Computed values

Within r²SCAN, MgTeO4 in P2/c is found to have a mean Bader basin volume (Mg) of 4.7 Å³, a mean Bader basin volume (Te) of 8.7 Å³ and a mean Bader basin volume (O) of 13.2 Å³.